Computed values

formula  case  theory  m_spin(Tb) [μB]  experiment
fluorite terbium(IV) oxide  explicit 4f valence electrons  RPBE  6.21  ordered moment = 6.25 μB (for Tb)